First-principles data

DD-r2SCANH with spin-orbit coupling run on Ge2K2O5 (Cc, No. 9) finished: excess of the least direct gap over the band gap by DD-r2SCANH = 0.00 eV
r²SCAN run on PbAu3O6 (C2/m) (remark: the magnetic order is undecided) finished: magnetic moment = 0.1 μB/atom
r²SCAN run on Rh7Sb (Fm-3m, No. 225) finished: energy of the cheapest swap of two unlike atoms = 0.66 eV
r2SCAN+rVV10 run on BeFO4PSr (P2_1/c, No. 14) finished: formation energy = -3.2 eV/atom
r²SCAN run on AlFePa (C2/m, No. 12) finished: shear modulus = 66 GPa, Young's modulus = 167 GPa
r²SCAN run on eulytite (Bi4O12Si3), neutral V_Si center, Si-rich limit finished: formation energy = 12.6 eV
r2SCANh run on BGa3Nb12O36 (Cm, No. 8) finished: formation energy = -2.6 eV/atom
HSE06 run on Ga3InSb4 (P-43m, No. 215) finished: calculated least direct gap = 0.52 eV, calculated band gap with spin-orbit coupling = 0.27 eV [lab value: Ga0.75In0.25Sb (alloy, F-43m): band gap = 0.5 eV (polycrystal, 300 K, electrical and optical)]
r²SCAN run on Rh2Ta (Pnma, No. 62) finished: density = 14.17 g/cm³, energy above competing phases = 12 meV/atom, cohesive energy = 6.87 eV/atom, states at Fermi level = 0.43 per eV per atom
r²SCAN run on K2NiF4-type Ba2O4Zr, N_i center finished: binding energy of one added N atom = -3.05 eV, volume that one added N atom takes up = 8.7 Å³, change of the cell's net moment with one N atom added = 1 μB
r2SCAN+rVV10 run on CdCuF4 (I4/mcm, No. 140) finished: formation energy = -2.2 eV/atom
r²SCAN run on NY2(10-17) slab (R-3m, No. 166) finished: surface energy = 1.1 J/m2
RPBE run on marcasite CrSb2(101) slab, slab: large finished: adsorption energy of H by RPBE = 0.25 eV
r²SCAN run on LaPt5Si3 (Cmcm, No. 63) finished: formation energy = -1.0 eV/atom
TDDFT on the F centre (PBE0, in an embedded cluster) run on KLiSe (P4/nmm, No. 129) finished: mean energy of the F centre's absorption band by TDDFT = 2.50 eV, photon energy of the lowest part of the F centre's band by TDDFT = 2.33 eV, splitting of the F centre's band by TDDFT = 0.25 eV
an optimally tuned hybrid (PBE-based, with a spin-orbit correction) run on InLuO3 (Ibca, No. 73) finished: calculated excess of the least direct gap over the band gap, by the optimally tuned hybrid = 0.00 eV
r2SCAN, quasi-harmonic to first order run on BiCaSe4Y (P2/m, No. 10) finished: mean linear thermal expansion at 300 K by r2SCAN = 12.1 10⁻⁶/K, mean linear thermal expansion from 300 to 1000 K by r2SCAN = 12.5 10⁻⁶/K, mean Grüneisen parameter at 300 K by r2SCAN = 1.10, thermal pressure coefficient at 300 K by r2SCAN = 1.51 MPa/K
r2SCAN+U, at the ground state's structure run on F4GdNa (P1, No. 1) finished: estimated depth of Ce³⁺'s 5d level below the conduction band = 0.74 eV
r2SCAN+rVV10 run on La2Ni2Ag (Cmmm), (061) surface, no spin finished: work function = 2.9 eV
r²SCAN run on ZnSn2O5 (Cmcm), neutral Zn vacancy, Zn-rich finished: formation energy = 5.6 eV
r2SCAN+U run on MnSe4Y2 (Fd-3m, No. 227) finished: density = 4.65 g/cm³, energy above competing phases = 7 meV/atom
r²SCAN run on CaRh4Th (F-43m, No. 216) finished: surface energy of the lowest termination of the easiest face = 1.21 J/m², work function of the lowest termination of the easiest face = 2.52 eV
r²SCAN run on Ca2P3Zn2(10-1) slab (C2/m, No. 12) finished: surface energy = 0.7 J/m2
the study of a defect (r2SCAN+rVV10, against HSE06's band edges) run on CdCu2GeSeTe3 (Cm, No. 8), Ta_Cu center finished: defect's formation energy in mid-gap, under the growth that favours it = 3.77 eV